Calculated properties

## InAl5N5P (Cm, no. 8), neutral lithium interstitial (Li_i), supercell size: 36 atoms, reference: pure elements
N12 results
remark: doubtful: it includes the strain energy of another functional's geometry
energy of formation: 1.23 eV

## ordered In0.25Ga0.75N (P-4m2, no. 115), neutral antisite gallium on the indium sublattice (Ga_In), supercell size: 32 atoms, reference: pure elements
MACE-MPA-0 (machine-learned potential) results
energy of formation: -1.17 eV

## Rb4CaBr6 (R-3c, no. 167), neutral vacant calcium site (Va_Ca), supercell size: 44 atoms, reference: pure elements
LDA results
remark: doubtful: it includes the strain energy of another functional's geometry
energy of formation: 8.87 eV

## ordered InP0.625Sb0.375 (Pm, no. 6), neutral antisite antimony on the indium sublattice (Sb_In) (site 6 of 8), supercell size: 32 atoms, reference: pure elements
LDA results
remark: doubtful: it includes the strain energy of another functional's geometry
energy of formation: 1.51 eV